Simulation summary

Ti9In2GaN3 in P-3m1 by LAK → density of states within about 0.4 eV of the Fermi level 1.060 states/eV per atom